Calculated properties

| Crystal | Space group | Method | Result |
|---|---|---|---|
| PdCuGe | C2/m | r²SCAN | n(Ge 4p) per atom summed over filled states 2.9; occupied Ge 4p band centre relative to E_F -4.19 eV |
| SrIr2InSn intermetallic | P4/nmm, #129 | r²SCAN | n(Sn 5s) per atom summed over filled states 1.4; occupied Sn 5s band centre relative to E_F -8.19 eV; n(Sn 5p) per atom summed over filled states 2.9; occupied Sn 5p band centre relative to E_F -3.50 eV |
| barium manganese molybdenum oxide (Ba3Mn2MoO9) | P-3m1, #164 | r²SCAN+U | n(O 2p) per atom summed over filled states 5.1; occupied O 2p band centre relative to E_F -3.26 eV |
| Hf3Cu2Au intermetallic | P4mm, #99 | r²SCAN | n(Hf 5d) per atom summed over filled states 3.1; occupied Hf 5d band centre relative to E_F -2.03 eV; n(Cu 3d) per atom summed over filled states 9.7; occupied Cu 3d band centre relative to E_F -3.35 eV; n(Au 5d) per atom summed over filled states 9.5; occupied Au 5d band centre relative to E_F -5.67 eV |
| La2Rh5Cu5 intermetallic | Pmmm, #47 | r²SCAN | n(Cu 3d) per atom summed over filled states 9.7; occupied Cu 3d band centre relative to E_F -2.99 eV |
| Y2Pd12Sn7 intermetallic | P-3, #147 | r²SCAN | n(Sn 5p) per atom summed over filled states 2.7; occupied Sn 5p band centre relative to E_F -3.58 eV |
| La2FeC | Immm | r²SCAN+rVV10 | n(La 5d) per atom summed over filled states 2.1; occupied La 5d band centre relative to E_F -1.76 eV; n(La 4f) per atom summed over filled states 0.1; occupied La 4f band centre relative to E_F -1.82 eV; n(Fe 3d) per atom summed over filled states 6.6; occupied Fe 3d band centre relative to E_F -2.48 eV |
| SrAu2Sn3 intermetallic | C2/m, #12 | r²SCAN | n(Au 5d) per atom summed over filled states 9.6; occupied Au 5d band centre relative to E_F -5.02 eV; n(Sn 5s) per atom summed over filled states 1.7; occupied Sn 5s band centre relative to E_F -7.16 eV; n(Sn 5p) per atom summed over filled states 2.8; occupied Sn 5p band centre relative to E_F -3.04 eV |
| barium zinc iron fluoride (BaZnFeF7) | P21/c, #14 | r²SCAN+U | n(Ba 5p) per atom summed over filled states 6.0; DOS-weighted average of E − E_VBM over occupied Ba 5p states -9.18 eV; n(Zn 3d) per atom summed over filled states 10; DOS-weighted average of E − E_VBM over occupied Zn 3d states -2.82 eV; n(Fe 3d) per atom summed over filled states 5.5; DOS-weighted average of E − E_VBM over occupied Fe 3d states -5.40 eV |
| nickel platinum silicide (NiPtSi) | Pnma, #62 | r²SCAN | n(Ni 3d) per atom summed over filled states 8.9; occupied Ni 3d band centre relative to E_F -2.39 eV; n(Pt 5d) per atom summed over filled states 9.0; occupied Pt 5d band centre relative to E_F -4.66 eV; n(Si 3p) per atom summed over filled states 3.0; occupied Si 3p band centre relative to E_F -5.14 eV |
| LiMnAs2O7 | P1, #1 | r²SCAN+U | n(Mn 3d) per atom summed over filled states 4.9; DOS-weighted average of E − E_VBM over occupied Mn 3d states -3.54 eV; n(As 4s) per atom summed over filled states 0.5; DOS-weighted average of E − E_VBM over occupied As 4s states -9.56 eV; n(As 4p) per atom summed over filled states 1.2; DOS-weighted average of E − E_VBM over occupied As 4p states -5.66 eV |
| uranium zirconium fluoride (UZr2F12) | C2/m, #12 | r²SCAN+U | n(U 6d) per atom summed over filled states 1.1; DOS-weighted average of E − E_VBM over occupied U 6d states -5.63 eV; n(U 5f) per atom summed over filled states 2.5; DOS-weighted average of E − E_VBM over occupied U 5f states -0.88 eV; n(Zr 4d) per atom summed over filled states 1.4; DOS-weighted average of E − E_VBM over occupied Zr 4d states -5.71 eV |
| 6H-CaAlSi | P63/mmc, #194 | r²SCAN | n(Al 3p) per atom summed over filled states 2.5; occupied Al 3p band centre relative to E_F -3.51 eV; n(Si 3p) per atom summed over filled states 3.5; occupied Si 3p band centre relative to E_F -3.12 eV |
| palladium gold boride (Pd8Au2B) | Imm2, #44 | r²SCAN | n(Pd 4d) per atom summed over filled states 9.3; occupied Pd 4d band centre relative to E_F -2.40 eV; n(Au 5d) per atom summed over filled states 9.7; occupied Au 5d band centre relative to E_F -3.91 eV; n(B 2p) per atom summed over filled states 2.2; occupied B 2p band centre relative to E_F -4.72 eV |
| Ba2Au4In2Al intermetallic | I4/mmm, #139 | r²SCAN | n(In 5p) per atom summed over filled states 2.3; occupied In 5p band centre relative to E_F -2.94 eV; n(Al 3p) per atom summed over filled states 2.7; occupied Al 3p band centre relative to E_F -3.21 eV |
| La2PdAg3 | Pmm2 | r²SCAN | n(Ag 4d) per atom summed over filled states 9.8; occupied Ag 4d band centre relative to E_F -5.10 eV |